* RuCp2 adsorbed on bare NiSi(010), in the setting Pnma, whose b is the shortest axis, coverage 0.89 per nm², intact: r²SCAN+rVV10 (remark: partly dissociated, with a bond stretched by over 18%; the thin slab distorts; the surface is metastable, as it has a lower form) shortest Ru(adsorbate)-Ni(surface) bond length 2.95 angstrom, shortest Ru(adsorbate)-Si(surface) bond length 2.34 angstrom, shortest C(adsorbate)-Ni(surface) bond length 2.31 angstrom, shortest C(adsorbate)-Si(surface) bond length 1.99 angstrom, largest change in Ru–C bond distance upon adsorption 2.247 angstrom, maximum change in C–C bond length upon adsorption 0.075 angstrom